Computed values

Compound, Symmetry, Functional, Remark, Static dielectric constant κ
orthorhombic CdMgSe4Zn2, "Amm2, No. 38", PBEsol, doubtful, 9.8
SrHgAsH, P3m1, PBEsol, doubtful, 26.1